Simulation summary

crystal, space group, functional, DOS within ~0.4 eV of E_F [states/eV per atom]
Sc5Te3, "P63/mcm, No. 193", DFT (PBEsol), 0.853
Ag2Cu, "P3m1, No. 156", r2SCAN meta-GGA, 0.262